Computed values

* MoAsP [Pca21], +2% biaxial strain in the (001) plane: DFT (r2SCAN) theoretical bandgap energy 0.00 eV
* Co7Mo2Nb4 [R3m], (0001) in-plane biaxial strain of +3.6%: DFT-PBEsol ε⊥ (normal to the (0001) plane) -2.336 %
* PbH3BrClF [Pnma], under 2 GPa pressure: rVV10 wavenumber of the lowest-lying optical phonon at the Brillouin zone centre (negative if imaginary) 20.63 cm^-1
* Pd6FeHf [P4/mmm], (001) biaxial strain, ε∥ = -2.4%, ε⊥ = 0: DFT (LDA) total magnetic moment per atom 0.54 μ_B/atom
* Au3Sb2 [Ibam]: DFT-PBEsol D(E) averaged from about 0.2 eV below to about 0.2 eV above EF 0.409 states/eV per atom
* Ge5Si3 [P-4m2]: DFT-PBEsol Debye temperature derived from elastic moduli 418.6 K
* In4Sb2Se9 [Cm]: r2SCAN+D3(BJ) volume per atom 26.1 Å³/atom
* PdMn6Fe [Pmm2]: DFT (r2SCAN) (remark: doubtful: it includes the strain energy of another functional's geometry) E_form 0.43 eV per atom
* PbSn3O8 [Pm], (001) in-plane biaxial strain of +1%: DFT (LDA) threshold energy for strong absorption (10 per micrometer) 2.232 eV, optical reflectivity at a wavelength of 589 nm 19.96 %, refractive index at a wavelength of 589 nm 2.535, k at 589 nm 0.415, refractive index at a wavelength of 193 nm 2.188, k at 193 nm 0.543
* Ni2PdPtFe4 [Cmmm], under 2.5 GPa pressure: MACE-MPA-0 (machine-learned potential) volume per atom 12.7 Å³/atom
* In4Se5S3 [Cm], Cm order with 40% unlike pairs: HSE06+D3 theoretical Eg^dir 1.056 eV, energy per atom referenced to the Cm-ordered phase with 44% unlike pairs -6.929 meV atom⁻¹
* Ga4InCu2 [C2/m], (100) biaxial strain, ε∥ = +3%, ε⊥ = 0: SOGGA D(E) averaged from about 0.2 eV below to about 0.2 eV above EF 0.368 states/eV per atom, direction-averaged in-plane stress σip (positive for tension) 4.230 GPa
* Cu2Sb-type manganese aluminum germanide: PET-OMat-S (machine-learned potential) E_form -0.23 eV per atom
* Co15Mn [Pm-3m]: DFT (r2SCAN) volume per atom 11.1 Å³/atom
* silver thioaluminate (AgAlS2) [P3m1], +1% uniaxial deformation along [11-20]: GLLB-SC theoretical Eg^dir 3.234 eV [experiment: unstrained AgAlS2 (chalcopyrite, I-42d): band gap 3.13 eV]
* fluorite-type Sn2Pt, (111) in-plane biaxial strain of -0.75%: r2SCAN+SOC D(E) averaged from about 0.2 eV below to about 0.2 eV above EF 0.314 states/eV per atom, mean magnitude of the group velocity on the Fermi surface 8.516 10⁵ m/s, elastic strain energy 0.920 meV atom⁻¹, direction-averaged in-plane stress σip (positive for tension) -0.882 GPa
* Li3Ag5 [P4/mmm]: PET-MAD-S 1.6 (machine-learned potential) volume per atom 17.7 Å³/atom
* NaSbTe2 [R3m]: DFT (r2SCAN) orientationally averaged effective hole mass (harmonic average) 0.516 m₀
* AlIr4Nb2Ti [R-3m]: PET-OMat-S (machine-learned potential) (remark: without LO-TO splitting) highest Γ-point phonon frequency 384 cm^-1
* C10F22 [P-1]: HSE06+D3(BJ) volume per atom 12.0 Å³/atom
* VTiHfTe6 [P3m1], (0001) in-plane biaxial strain of +1.6%: rev-vdW-DF2 D(E) averaged from about 0.2 eV below to about 0.2 eV above EF 0.580 states/eV per atom, spin polarisation in the vicinity of the Fermi level 40.87 %, maximum local spin moment 1.409 Bohr magnetons, elastic strain energy 3.729 meV atom⁻¹, direction-averaged in-plane stress σip (positive for tension) 1.308 GPa
* VTaCTe2 [P3m1]: HSE06+D3(BJ) c33 132.1 GPa, c44 64.61 GPa, polycrystalline Poisson's ratio ν (Hill average) 0.173
* PdBaP2 [Cmcm]: PET-MAD-S 1.6 (machine-learned potential) wavenumber of the lowest-lying optical phonon at the Brillouin zone centre (negative if imaginary) -215.6 cm^-1
* B2 plutonium monosulphide: mBEEF total magnetic moment per atom 3.00 μ_B/atom